S2Se2VW, Fe on the W site in a sheet, 25% Fe-doped; PBEsol (remark: doubtful); separation of the outermost nuclei along the surface normal 3.176 Å; avg. dopant–NN distance (6 neighbors) 2.323 Å; relative change in area per atom -1.783 %
FePS3, neutral P vacancy in a sheet, 30-atom cell; PBEsol; separation of the outermost nuclei along the surface normal 2.983 Å; average outward breathing displacement of the defect's nearest neighbours -0.386 Å; maximum host-atom displacement 1.030 Å
strontium fluoride, thin (111)-oriented layer, thickness ≈ 10 Å, H substituted for the outermost F; PBE; separation of the outermost nuclei along the surface normal 8.468 Å; distance from a substituted site to the nearest host atom in the film 2.544 Å
HfZr2S6, neutral S vacancy (next to 1 Hf and 2 Zr) in a sheet, 27-atom cell; PBEsol; separation of the outermost nuclei along the surface normal 3.116 Å; average outward breathing displacement of the defect's nearest neighbours 0.321 Å; maximum host-atom displacement 0.327 Å
Bi2MnTe4, neutral Bi-on-Mn antisite defect in a sheet, cell size N_atoms = 28; PBEsol; separation of the outermost nuclei along the surface normal 10.97 Å; average outward breathing displacement of the defect's nearest neighbours 0.222 Å; maximum host-atom displacement 0.284 Å
gallium selenide, neutral vacant Ga site in a sheet, 36-atom simulation cell, biaxially strained in-plane by -0.8%; PBEsol; separation of the outermost nuclei along the surface normal 4.929 Å; average outward breathing displacement of the defect's nearest neighbours -0.648 Å; maximum host-atom displacement 1.185 Å
brucite-type FeH2O2, 2D form, 2 ML; r²SCAN+rVV10; separation of the outermost nuclei along the surface normal 8.453 Å; average spacing between neighboring layers 4.470 Å
S5SeSn2Ta, neutral vacant Se site in a sheet, cell size N_atoms = 36; PBEsol; separation of the outermost nuclei along the surface normal 3.362 Å; average outward breathing displacement of the defect's nearest neighbours 0.204 Å; maximum host-atom displacement 0.403 Å
GeSb2Se2Te2, neutral Sb vacancy (next to 6 Te) in a sheet, 28-atom cell; PBEsol; separation of the outermost nuclei along the surface normal 10.65 Å; average outward breathing displacement of the defect's nearest neighbours -0.137 Å; maximum host-atom displacement 0.507 Å
NbS4Sn, Al on the Sn site in a sheet, 25% Al-doped; PBEsol; separation of the outermost nuclei along the surface normal 3.032 Å; avg. dopant–NN distance (6 neighbors) 2.433 Å; relative change in area per atom -2.093 %
titanium diselenide, Bi on the Ti site in a sheet, 8.33% Bi-doped; PBEsol; separation of the outermost nuclei along the surface normal 3.208 Å; avg. dopant–NN distance (6 neighbors) 2.827 Å; relative change in area per atom 4.086 %
Hf2Se6Zr, Ta on the Hf site in a sheet, 16.7% Ta-doped; PBEsol; separation of the outermost nuclei along the surface normal 3.220 Å; avg. dopant–NN distance (6 neighbors) 2.599 Å; relative change in area per atom -1.752 %